First-principles data

IrGaAl4 (space group I41/amd) | PET-OMAD-S (machine-learned potential) | bulk modulus B: 92 GPa
yttrium silver aluminum germanide Y3Ag3Al7Ge (space group P-1, no. 2), intermediate pair | PET-MAD-S 1.6 (machine-learned potential) | pair association energy (negative favors association): 0.024 eV
LiBaBi intermetallic (space group P63/mmc, no. 194) | DFT (PBEsol) | hole effective mass mh* harmonically averaged over directions: 0.112 m_0 | Hill shear modulus: 23.00 GPa | modulus of elasticity (Hill average): 54.86 GPa | elastic modulus C11: 66.49 GPa | elastic modulus C12: 11.97 GPa
SrAu8Ag3 intermetallic (space group Cm, no. 8) | AM05 | electronic DOS in a window of about ±0.4 eV centered on the Fermi energy: 0.242 states/eV per atom
MgCu9In2 (space group C2/m), neutral In-on-Cu antisite (site 3 of 3), 36-atom cell | hybrid DFT (HSE06) | electronic DOS in a window of about ±0.4 eV centered on the Fermi energy: 0.295 states/eV per atom
thallium indium fluoride TlInF3 (space group C2/m, no. 12), (110) face, 16.7-Å-thick slab | DFT (r2SCAN) | average nearest-neighbor distance: 2.208 angstrom | slab thickness d between the centres of the outermost atoms: 15.77 angstrom | shortest interatomic distance: 2.084 angstrom
Ca2LaCu intermetallic (space group P4mm, no. 99), (110) face, 5.1-Å-thick slab | DFT (r2SCAN) | electronic DOS in a window of about ±0.2 eV centered on the Fermi energy: 0.883 states/eV per atom
hafnium titanium molybdenum nitride Hf2TiMoN2 (space group Amm2, no. 38), (010) face, 7.5-Å-thick slab | DFT (r2SCAN) | work function Φ: 3.78 eV
yttrium zinc gallium germanide Y3ZnGa3Ge2 (space group P31m, no. 157) | hybrid DFT (HSE06) | electronic DOS in a window of about ±0.4 eV centered on the Fermi energy: 0.289 states/eV per atom
delafossite CuYO2 (space group R-3m, no. 166), P_O defect, 1-in-26 replacement | DFT (r2SCAN) | a-axis length: 3.544 angstrom | c-axis length: 17.18 angstrom | average nearest-neighbor distance at the doped site: 2.000 angstrom | change in average atomic volume: 1.695 %
Ra2TeH2 (101) surface (space group I4/mmm, no. 139), 8.5-Å-thick slab | hybrid DFT (HSE06) | slab thickness d between the centres of the outermost atoms: 6.878 angstrom | shortest interatomic distance: 2.575 angstrom
Y2CrFe intermetallic (space group R3m, no. 160), Mn_Cr defect, 1-in-7 replacement | MACE-MPA-0 (machine-learned potential) | substitution energy E_sub: -0.52 eV